First-principles data

GGA-PBEsol predicts that Sr2AsF (P4/mmm, No. 123) (-3% biaxial strain parallel to (001), zero out-of-plane strain) has a mean in-plane stress, positive in tension of -5.251 GPa.
GGA-PBEsol gives SiGe15 (P3m1) (-1% biaxial strain in the (0001) plane) a mean in-plane stress, positive in tension of -1.688 GPa.
GGA-PBE gives aluminum orthophosphate (P63mc, No. 186) (-2.4% isotropic strain within the (0001) plane) a mean in-plane stress, positive in tension of -5.123 GPa.
GGA-PBEsol predicts that Zr3GeO8 (I-42m) (+2.4% biaxial strain in the (001) plane, other dimensions held) has a mean in-plane stress, positive in tension of 12.46 GPa.
GGA-PBE gives Ge5SiN8 (I-4) (-3% biaxial strain in the (001) plane) a mean in-plane stress, positive in tension of -7.379 GPa.
GGA-PBEsol gives W2MoO9 (Cmmm, No. 65) (-4.5% isotropic strain within the (010) plane) a mean in-plane stress, positive in tension of -26.76 GPa.
PW91 gives Sn5SiGe6 (P31m, No. 157) (+2% isotropic strain within the (0001) plane) a mean in-plane stress, positive in tension of 2.169 GPa.
GGA-PBE gives silicon dioxide (C2, No. 5) (+2% biaxial strain parallel to (001), zero out-of-plane strain) a mean in-plane stress, positive in tension of 2.832 GPa.
GGA-PBE gives aluminium tantalate (Pbcn, No. 60) (-3% isotropic strain within the (100) plane) a mean in-plane stress, positive in tension of -12.64 GPa.
GGA-PBEsol predicts that K2Si2O5 (I41/a) (+2% biaxial strain in the (110) plane, other dimensions held) has a mean in-plane stress, positive in tension of 2.547 GPa.
EAM (force field) predicts that Co2PtPd (P4mm, No. 99) (-1.2% isotropic strain within the (110) plane) has a mean in-plane stress, positive in tension of -2.519 GPa.
LDA gives In2SbBi (P4mm) (-2.4% biaxial strain in the (110) plane) a mean in-plane stress, positive in tension of -1.523 GPa.